{"formula": "Sr4Zn", "sg": "I4/mmm", "case": "(100)-plane biaxial strain: -1.2%", "xc": "DFT-HSE06", "volume [Å^3/atom]": 45.1}
{"formula": "TiMo2TaS8", "sg": "P-6m2", "xc": "r2SCAN+rVV10", "heat of formation [eV atom⁻¹]": -1.18}
{"formula": "SrGaBi2", "sg": "P4/mmm", "xc": "DFT-PBEsol", "density of electronic states g(E) within roughly 0.2 eV on either side of the Fermi level [states/eV per atom]": 0.354, "average v_F [10⁵ m/s]": 8.639}
{"formula": "C7H3ClN2O2", "sg": "P-1", "case": "(001)-plane biaxial strain: +1.5%", "xc": "r2SCAN+rVV10", "computed minimum direct energy gap [eV]": 2.870}
{"formula": "Sn3Se4", "sg": "C2/m", "case": "(001)-plane biaxial strain: -1%", "xc": "MACE-MPA-0 (machine-learned potential)", "volume [Å^3/atom]": 29.0}
{"formula": "Sc2TiO", "sg": "P63/mmc", "case": "(0001)-plane biaxial strain: +1%", "xc": "DFT-r2SCAN", "volume [Å^3/atom]": 16.3}
{"formula": "Ir3AgCu2Al2", "sg": "Pmmm", "xc": "DFT-r2SCAN", "heat of formation [eV atom⁻¹]": -0.33}
{"formula": "Mg2Zn3S3Te2", "sg": "R3m", "xc": "DFT-HSE06", "volume [Å^3/atom]": 24.7}
{"formula": "MnRu3Al2", "sg": "P4/mmm", "xc": "PBEsol+DMFT", "remark": "not the ground state", "largest long-lived d-shell local moment in the paramagnetic state [Bohr magnetons]": 2.584, "highest instantaneous on-site magnetic moment of the d electrons [Bohr magnetons]": 2.996}
{"formula": "LiGa6Al", "sg": "P4/mmm", "case": "at 10 GPa", "xc": "PET-OMat-S (machine-learned potential)", "volume [Å^3/atom]": 15.2}
{"formula": "Ga2Al2B3N7", "sg": "R3m", "xc": "MACE-MPA-0 (machine-learned potential)", "volume [Å^3/atom]": 8.8}
{"formula": "Mn3Co2PtCu2", "sg": "Fmm2", "xc": "DFT-r2SCAN", "remark": "doubtful: it relaxed to a cell whose proportions differ from the given one's by over 8%", "heat of formation [eV atom⁻¹]": -0.06}
{"formula": "SrZn2Te3", "sg": "P-3m1", "xc": "PET-OMat-S (machine-learned potential)", "polycrystalline shear modulus in the Voigt-Reuss-Hill approximation [GPa]": 16.52, "VRH Young's modulus [GPa]": 43.90, "second-order elastic constant C11 [GPa]": 61.73, "second-order elastic constant C12 [GPa]": 34.14, "second-order elastic constant C13 [GPa]": 29.62, "second-order elastic constant C33 [GPa]": 75.47}
{"formula": "LaIr2Ga2", "sg": "I4/mmm", "xc": "optB86b-vdW", "density of electronic states g(E) within roughly 0.2 eV on either side of the Fermi level [states/eV per atom]": 0.460}
{"formula": "As4GeS8", "sg": "F-43m", "xc": "rSCAN", "heat of formation [eV atom⁻¹]": -0.15}
{"formula": "Hf4Fe4Cu2Rh2AlIn3", "sg": "Fmm2", "case": "(001)-plane biaxial strain: +1%", "xc": "DFT-HSE06", "density of electronic states g(E) within roughly 0.4 eV on either side of the Fermi level [states/eV per atom]": 0.260, "near-E_F spin polarization [%]": 9.88}
{"formula": "CSe2", "sg": "P63/mmc", "xc": "BEEF-vdW", "density of electronic states g(E) within roughly 0.2 eV on either side of the Fermi level [states/eV per atom]": 0.652, "energy relative to the Cmce phase [meV atom⁻¹]": 1065}
{"formula": "CdAl2O4", "sg": "Imma", "xc": "HSE03", "CBM effective mass [m_e]": 0.32}
{"formula": "Al2S3", "sg": "I41md", "case": "in the unit cell of Al2Se3", "xc": "evGW0@r2SCAN", "computed minimum direct energy gap [eV]": 5.208, "measured": "unstrained Al2S3 (P61): band gap = 4.1 eV"}
{"formula": "TaNbW2", "sg": "Pmmm", "case": "(001)-plane biaxial strain: -1.5%", "xc": "vdW-DF-cx", "volume [Å^3/atom]": 16.4}
{"formula": "C5H12Te4", "sg": "I-4", "xc": "v2-sregTM", "computed minimum direct energy gap [eV]": 2.489}
{"formula": "Rb2LiNiF6", "sg": "Fm-3m", "case": "spin polarisation off", "xc": "DFT-PBEsol", "unit-cell parameter a [Å]": 8.080, "mass per unit volume [g/cm³]": 4.414, "average nearest-neighbor distance ⟨d_NN⟩ [Å]": 2.112}
{"formula": "Co2PtSiGe", "sg": "Amm2", "case": "at 2 GPa", "xc": "DFT-r2SCAN", "net magnetization [μB/atom]": 0.00}
{"formula": "Ag2CdGeS3Te", "sg": "Pc", "xc": "DFT-PBEsol", "volume [Å^3/atom]": 24.0}